{"compound": "rutile germanium oxide", "system": "defect pair of the H interstitial and a substitutional As impurity at the Ge site, in the q = 0 charge state", "method": "r²SCAN", "remark": "such values missed their lab check", "O 1s binding energy shift relative to defect-free bulk in the initial-state approximation (single atom 3.4 Å from the defect centre) [eV]": -0.10, "Ge 2p binding energy shift relative to defect-free bulk in the initial-state approximation (single atom 3.8 Å from the defect centre) [eV]": -0.12, "O 1s binding energy shift relative to defect-free bulk in the initial-state approximation (single atom 4.5 Å from the defect centre) [eV]": 0.29, "Ge 2p binding energy shift relative to defect-free bulk in the initial-state approximation (single atom 5.8 Å from the defect centre) [eV]": -0.21}
{"compound": "vacancy-compensated Sc-doped Pca2₁ Hf0.5Zr0.5O2, Sc on 12.5% of cation sites and vacancies on 3.12% of O sites", "system": "(111) film with ε_xx = ε_yy = -2% in the film plane, one quasirandom Hf14Zr14Sc4O62 supercell, monodomain, index 1 for the long axis, index 3 for the polarization direction relative to fluorite", "method": "LDA", "remark": "not checked against measurements; the polar phase is strongly distorted; functionals disagree widely", "e33 [C/m²]": -0.46}
{"compound": "hydroxylated anatase TiO2(001) surface bearing 4.7 terminal OH/nm², after 4.7 OH/nm² were substituted by Cl", "system": "removal of one surface atom as TiCl4(g), 1.28 nm^2 surface supercell", "method": "rev-vdW-DF2//r2SCAN+rVV10", "remark": "not checked against measurements; an upper bound", "energy cost of removal at the easiest site found, with any ligands abstracted from the surface [eV]": 4.08}
{"compound": "wurtzite Ga0.75Sc0.25N containing 4.17 at.% indium relative to total cations", "system": "zero stress, one Ga34Sc12In2N48 special quasirandom structure (SQS), single-domain", "method": "r²SCAN", "remark": "the same calculation in r2SCAN+rVV10 missed its lab check", "33 component of the piezoelectric strain tensor d [pm/V]": 8.5, "31 component of the piezoelectric strain tensor d [pm/V]": -3.4, "15 component of the piezoelectric strain tensor d [pm/V]": -3.3, "d33,f piezo coefficient of a clamped thin film (c-axis direction) [pm/V]": 5.43}
{"compound": "Zn4 cluster on H-terminated Si(111) (one H per top Si atom)", "system": "before reaction with the surface", "method": "HSE06+D3(BJ)//r2SCAN+rVV10", "remark": "the same calculation in r2SCAN+rVV10 missed its lab check", "energy of the heaped or upright form less the flat-lying form [eV]": -0.07}
{"compound": "gas-phase reaction Ta(NMe2)5 + HF → TaF(NMe2)4 + HNMe2", "method": "transition-state theory on r2SCAN-D4//PBE0-D3(BJ)", "remark": "not checked against measurements; the reactants first form a complex; the barrier from the reactants' complex may be much higher; at the collision or kT/h limit", "common logarithm of the pseudo-unimolecular rate constant in s⁻¹ at 200 °C with the co-reactant at 100 Pa": 6.9, "common logarithm of the pseudo-unimolecular rate constant in s⁻¹ at 300 °C with the co-reactant at 100 Pa": 6.9}
{"compound": "amorphous Si3N4 with areal densities of 4.3 × 10¹⁴ NH2/cm² and 4.3 × 10¹⁴ NH/cm²", "system": "reacted CO (inserted into a surface Si-N bond), surface concentration Γ = 0.86 nm⁻²", "method": "r2SCAN on r2SCAN+rVV10 geometries", "remark": "one small patch, and a learned potential made the glass; the surface is metastable, as it has a lower form; other products may be lower", "vacuum level (VL) shift due to the adsorbate, referenced to the adsorbate-free surface [eV]": 0.57}
{"compound": "calcium-doped tetragonal Hf0.5Zr0.5O2 (space group P42/nmc) with Ca on 3.12% of its cation sites and compensating vacancies on 1.56% of its O sites", "system": "fully relaxed, single Zr16Hf15CaO63 SQS", "method": "r2SCAN+rVV10", "average effective coordination number of Ca": 6.7, "average bond distance of Ca to its bonded neighbors [angstrom]": 2.320, "average effective coordination number of Hf": 6.5, "average bond distance of Hf to its bonded neighbors [angstrom]": 2.134, "average effective coordination number of Zr": 6.7, "average bond distance of Zr to its bonded neighbors [angstrom]": 2.157}
{"compound": "CoSi", "space_group": "P213", "system": "free-standing 1.75 nm thick (100) film, 32 atomic layers, both faces Co/Si-terminated and cut 0.87 Å above the next Co/Si layer, 300 K, current along the more conductive in-plane <100> axis, by projection on atomic spheres", "method": "r²SCAN", "remark": "magnetic here, unlike the bulk, perhaps spuriously; functionals differ widely on its moments", "G_layer/G_total (ballistic, layer 13 from the top, Co) [%]": 2.6, "G_layer/G_total (ballistic, layer 14 from the top, Si) [%]": 0.2, "G_layer/G_total (ballistic, layer 15 from the top, Si) [%]": 0.1, "G_layer/G_total (ballistic, layer 16 from the top, Co) [%]": 3.0, "G_layer/G_total (ballistic, layer 17 from the top, Co) [%]": 3.0, "G_layer/G_total (ballistic, layer 18 from the top, Si) [%]": 0.2}
{"compound": "reaction in water in which the HO2⁻ anion oxidizes the Ge–H bond of the Ge cluster model GeH(GeH3)2-H", "system": "4 additional explicit water molecules, 1 M etchant, single-step oxidation", "method": "r2SCAN-D4/SMD//B3LYP-D4", "remark": "this method missed its lab check; B3LYP-D4 and ωB97M-V disagree, so the saddle may be misplaced; ωB97M-V's barriers for Ge and SiGe are far above those from measured etch rates", "maximum Gibbs energy rise from the reactants or any minimum to a later transition state at 25 °C [kJ/mol]": 71.8, "per-bond log10 TST rate (rate in s⁻¹) for 1 M etchant at T = 25 °C": 0.2}
{"compound": "the gas-phase dissociative ionization e⁻ + InMe(NH3) → InMe⁺ + NH3 + 2 e⁻", "method": "r2SCAN-D4//ωB97X-D3(BJ)", "remark": "not checked against measurements", "thermochemical reaction threshold ΔE(0 K) [eV]": 7.62}
{"compound": "amorphous In-Ga-Zn-O (In:Ga:Zn = 1:3:2)", "system": "Ga atom (bonded to 4 O; 3.92 Å from the defect) at interstitial H (charge -1; as H on metal; nearest metals Zn at 1.9 Å, In at 1.9 Å, Ga at 2.6 Å, In at 2.8 Å and Zn at 2.8 Å)", "method": "r²SCAN", "remark": "not checked against measurements; a learned potential made the glass; usually not the lowest form at this charge; includes a lasting rearrangement of the glass; without the cell's charged background, about 0.2 eV higher per unit of positive charge; with the core hole its sign may differ", "initial-state chemical shift of the Ga 1s binding energy from its mean in the defect-free film [eV]": -0.28, "Ga 1s binding energy shift without final-state effects, relative to the same atom in the absence of the defect [eV]": -0.03}
{"compound": "reaction of MoF6 with HCOOH to form Mo(HCOO)F5 and HF in the gas phase", "method": "PW6B95-D3(BJ)//ωB97X-D3(BJ)", "remark": "the same calculation in ωB97M-V missed its lab check on transition metals' reaction enthalpies", "enthalpy change from reactants to products at 298 K [kJ/mol]": 34.8}
{"compound": "interstitial H in amorphous In-Ga oxide (In:Ga = 3:1)", "system": "mean over samples", "method": "r2SCAN + transition-state theory", "remark": "a learned potential made the glass; the activation energy is too high, to judge by measurements", "trap-limited defect diffusivity at 100 °C as log10(D in cm²/s), E_F at the CBM, trapping in charge state -1": -18.3, "trap-limited defect diffusivity at 200 °C as log10(D in cm²/s), E_F at the CBM, trapping in charge state -1": -14.8, "trap-limited defect diffusivity at 300 °C as log10(D in cm²/s), E_F at the CBM, trapping in charge state -1": -12.5, "trap-limited defect diffusivity at 400 °C as log10(D in cm²/s), E_F at the CBM, trapping in charge state -1": -10.9}
{"compound": "the gas-phase dissociation BMe2(OMe) → BMe(OMe) + CH3", "method": "r2SCAN-D4//ωB97X-D3(BJ)", "remark": "not checked against measurements", "energy required to break the bond at T = 0 K [eV]": 4.03}
{"compound": "an O vacancy near the interface of SiO2 on the polar faces of GaN", "system": "4.8 Å into the amorphous SiO2 from interface 2, the N face, (000-1), of GaN against SiO2, at a site bonded to 2 Si, Fermi level at the VBM of GaN, against O2 molecules", "method": "HISS", "remark": "one site in one model; not checked against measurements", "formation energy for a defect charge of +1 [eV]": 4.40, "formation energy for a defect charge of 0 [eV]": 5.78}